Crystal, Case, Method, Remark, Result
bare Ru(0001) slab, "reaction Ru(tmm)(CO)3 → C7H5O3Ru* + H* (by C-H scission; Ru(tmm)(CO)3 = tricarbonyl(trimethylenemethane)ruthenium) at a full inhibitor layer of 1,3-dimethylimidazol-2-ylidene (bound by IMe → C5H7N2* + ½ H2; 3.8 per nm²), cell footprint 1.57 nm², gas pressure set to 10 Pa", transition-state theory on optB88-vdW//r2SCAN+rVV10, "not checked against measurements; from a constrained structure, not a true saddle; the final products' energy is unknown; with estimated vibrations", "log10 of the net rate per site in s⁻¹, ignoring competing reactions (150 °C) -45.2; log10 of the net rate per site in s⁻¹, ignoring competing reactions (250 °C) -36.8; log10 of the net rate per site in s⁻¹, ignoring competing reactions (350 °C) -31.1"
bare W(100), "one impact of a neutral 15 eV He atom, incident along the normal, on a line that passes 1.46 Å from W at the top and 1.59 Å from W at the top, slab at 0 K, depths below the host's highest atom, negative above it", r2SCAN molecular dynamics, "one trajectory, not a mean", depth of the projectile (at 0.5 fs) -3.17 Å; depth of the projectile (at 2.9 fs) -2.52 Å; depth of the projectile (at 5.4 fs) -1.87 Å; depth of the projectile (at 7.9 fs) -1.22 Å; depth of the projectile (at 10.5 fs) -0.58 Å; depth of the projectile (at 13.6 fs) 0.05 Å
two-atom system of uncharged Mo and Sn in free space, "lowest-energy state found, with respect to the isolated atoms", scalar-relativistic ωB97M-V, not checked against measurements, interaction energy (1.4 Å apart) 47.43 eV; interaction energy (1.5 Å apart) 31.72 eV; interaction energy (1.6 Å apart) 20.61 eV; interaction energy (1.8 Å apart) 7.917 eV; interaction energy (2 Å apart) 2.300 eV; interaction energy (2.2 Å apart) -0.025 eV
bulk SiGe (F-43m) in which 0.926% of the silicon sites are occupied by antimony (impurity density 2.2×10²⁰ cm⁻³), "ordered alloy, periodically repeated neutral dopants, lattice constants fixed at the undoped r2SCAN values, no SOC", TASK on r2SCAN geometries, not checked against measurements, "band velocity relative to the undoped band's (corrected for the array's band folding, at the Fermi surface) 0.97; spectral weight kept by the unfolded band (at the Fermi surface) 96 %; share of the band on Sb (at the Fermi surface) 2.6 %; share of the band on the replaced atom before doping (at the Fermi surface) 0.4 %"